rev-vdW-DF2//r2SCAN+rVV10 run on AlMe3 adsorbed on α-cristobalite SiO2(101) with 4.9 NH2 per nm², intact molecule, surface coverage 0.61 nm^-2 (remark: not checked against measurements; the surface is metastable, as it has a lower form) finished: adsorption energy with respect to half a free trimethylaluminium dimer = -0.92 eV
ωB97M-V//r2SCAN+rVV10 run on β phase of the clean GaAs(001)-c(4×4) surface, reaction GaCH3(g) → GaCH3* (adsorption of a growth species), 1.28 nm² surface cell (remark: not checked against measurements; includes a rearrangement of the surface) finished: energy of the adsorbed system relative to the separated surface and adsorbate = -1.97 eV
r2SCAN+rVV10 on rescaled rev-vdW-DF2 geometries run on B(ads) on the Ta (110) facet, B at its most stable site, 1.6 atoms/nm² (remark: the same calculation in rev-vdW-DF2 missed its lab check on pure metals) finished: E_ads(B) vs. BH3(g) − 3/2 H2(g) (exothermic if < 0) = -1.23 eV
r2SCAN+rVV10 run on AlMe3 adsorbed on bare cubic TaN(100), distorted, coverage 0.65 per nm², intact (remark: this method missed its lab check; the thin slab distorts; the surface is metastable, as it has a lower form) finished: adsorption energy with respect to half a free trimethylaluminium dimer = -1.91 eV
HSE06-D3(BJ) on r2SCAN+rVV10 geometries run on individual Ne atom on an unsupported graphene layer without defects (remark: r2SCAN+rVV10 missed its lab check on the few such cases measured) finished: adsorption energy E_ads in the physisorbed state (negative when bound) = -0.030 eV
ωB97M-V//r2SCAN+rVV10 run on H-covered GaN(0001)-(2×2) surface with N adatoms, reaction AlCH3(g) → AlCH3* (adsorption of a growth species), 1.05 nm² surface cell (remark: not checked against measurements; a bond of the slab itself opens; includes a rearrangement of the surface) finished: energy of the adsorbed system relative to the separated surface and adsorbate = -3.18 eV
r2SCAN+rVV10 run on AlCl3 adsorbed on bare RuAl(110), coverage 1.00 per nm², intact (remark: this method missed its lab check; at best metastable, as a reacted form is lower in r2SCAN+rVV10) finished: adsorption energy E_ads, with ½ E(Al2Cl6) as the adsorbate reference = -1.86 eV
vdW-DF2 run on TMA precursor adsorbed on bare Cu(110), intact molecule, surface coverage 0.93 nm^-2 (remark: the same calculation in r2SCAN+rVV10 missed its lab check) finished: adsorption energy with respect to half a free trimethylaluminium dimer = -0.26 eV
rev-vdW-DF2//r2SCAN+rVV10 run on AlMe3/Ge(110):H with one H on every top Ge atom, intact molecule, surface coverage 0.74 nm^-2 (remark: not checked against measurements) finished: adsorption energy with respect to half a free trimethylaluminium dimer = -0.01 eV
ωB97M-V//r2SCAN+rVV10 run on AlMe2Cl adsorbed on AlN(0001), with three F for every four top Al atoms, intact molecule, surface coverage 1.00 nm^-2 (remark: not checked against measurements; the slab has an unscreened polarization field; at best metastable, as a reacted form is lower in r2SCAN+rVV10; a bond of the surface opens) finished: adsorption energy referenced to half a gas-phase [AlMe2Cl]2 molecule = -2.50 eV
r2SCAN+rVV10 run on AlMe2Cl adsorbed on bare amorphous InGaZnO4, coverage 0.86 per nm², intact (remark: not checked against measurements; one small patch, and a learned potential made the glass; at best metastable, as a reacted form is lower in r2SCAN+rVV10) finished: adsorption energy referenced to half a gas-phase [AlMe2Cl]2 molecule = -2.31 eV
rev-vdW-DF2//r2SCAN+rVV10 run on AlCl3 adsorbate on a free graphene layer, intact molecule, surface coverage 0.77 nm^-2 (remark: not checked against measurements) finished: adsorption energy E_ads, with ½ E(Al2Cl6) as the adsorbate reference = 0.14 eV
HSE06-D3//r2SCAN+rVV10 run on AlCl3 adsorbed on fluorinated MgO(111), with 13.1 bridging F per nm², intact molecule, surface coverage 1.09 nm^-2 (remark: not checked against measurements) finished: adsorption energy E_ads, with ½ E(Al2Cl6) as the adsorbate reference = -0.13 eV
RPBE-D3(0) on r2SCAN+rVV10 geometries run on one NO molecule on suspended single-layer h-BN with a tetravacancy (one N plus its three neighbors) whose 6 edge atoms are substituted with O (remark: r2SCAN+rVV10 missed its lab check on the few such cases measured) finished: adsorption energy (in its physisorption well on the way in, negative if bound) = -0.148 eV, adsorption energy (in its physisorption well on the way out, negative if bound) = -0.065 eV
RPBE-D3//r2SCAN+rVV10 run on AlCl3 on aminated monoclinic HfO2(001) bearing 3.8 nm⁻² bridging NH2 and 3.8 nm⁻² bridging OH, intact molecule, surface coverage 0.95 nm^-2 (remark: not checked against measurements; the surface is metastable, as it has a lower form) finished: adsorption energy E_ads, with ½ E(Al2Cl6) as the adsorbate reference = -1.62 eV
RPBE-D3//r2SCAN+rVV10 run on AlCl3/Si(111):OH, with each top-layer Si bonded to a single OH, intact molecule, surface coverage 0.87 nm^-2 (remark: not checked against measurements; an idealized termination) finished: adsorption energy E_ads, with ½ E(Al2Cl6) as the adsorbate reference = -0.98 eV